Computed values

Q: What does GAM give for phosphorus substituting for carbon in tetragonal CsCuC2 (space group #131) (1 in 16)?
A: The cell spin magnetic moment is 1 Bohr magnetons and the maximum atom-resolved spin moment is 0.236 Bohr magnetons.

Task: estimate the DFT (PBEsol) result for iron substituting for tungsten in orthorhombic WO3 (space group #60) (1 in 8).
Answer: cell spin magnetic moment 4 Bohr magnetons and maximum atom-resolved spin moment 1.780 Bohr magnetons

Q: What does r2SCAN meta-GGA give for a neutral Li interstitial in half-Heusler NbIrGe (space group F-43m) (24-atom cell) (remark: doubtful)?
A: The cell spin magnetic moment is 0.000 Bohr magnetons and the maximum atom-resolved spin moment is 0.000 Bohr magnetons.

Q: What does TM give for gallium substituting for cobalt in monoclinic CoB2O4 (space group #15) (25% Ga) (remark: not the ground state)?
A: The cell spin magnetic moment is 8 Bohr magnetons and the maximum atom-resolved spin moment is 2.438 Bohr magnetons.

Q: What does DD-r2SCANH give for Sr substituting for La in LaInO3 (space group P63/mmc) (1 in 6)?
A: The cell spin magnetic moment is 1 Bohr magnetons and the maximum atom-resolved spin moment is 0.112 Bohr magnetons.

Q: What does HSE06 hybrid DFT give for niobium substituting for zinc in stannite Cu2ZnSiTe4 (space group #121) (1 in 4) (remark: doubtful: the moment doesn't fit the electron count, so bands are partly filled on this k-mesh)?
A: The cell spin magnetic moment is 1.25 Bohr magnetons and the maximum atom-resolved spin moment is 1.116 Bohr magnetons.

Task: estimate the r2SCAN+D3(BJ)-ATM result for a neutral H interstitial in MgZn6Se7 (space group R3m) (42-atom cell) (remark: doubtful: the moment doesn't fit the electron count, so bands are partly filled on this k-mesh).
Answer: cell spin magnetic moment 0.726 Bohr magnetons and maximum atom-resolved spin moment 0.109 Bohr magnetons

Q: What does r2SCAN meta-GGA give for silicon substituting for nitrogen in orthorhombic Na5WNO4 (space group #36) (1 in 4)?
A: The cell spin magnetic moment is 1 Bohr magnetons and the maximum atom-resolved spin moment is 0.283 Bohr magnetons.